First-principles data

## rhombohedral PtTe (space group R-3m), neutral platinum vacancy defect (v_Pt), 28-atom cell, Pt-rich
PET-OMAD-S (machine-learned potential) results
remark: doubtful: it includes the strain energy of another functional's geometry
energy of formation: 1.93 eV